{"compound": "Ru3ZnSi2", "space_group": "#123", "method": "r²SCAN", "enthalpy of formation [eV per atom]": -0.49}
{"compound": "TiMo2W3PtAl", "space_group": "#1", "method": "PBEsol", "enthalpy of formation [eV per atom]": -0.18}
{"compound": "Ru2Cu3Al5", "space_group": "#12", "method": "PBEsol", "enthalpy of formation [eV per atom]": -0.38}
{"compound": "Y2Pt3Cu", "space_group": "P63/mmc", "method": "r2SCAN+SOC", "remark": "doubtful: it includes the strain energy of another functional's geometry", "enthalpy of formation [eV per atom]": -1.03}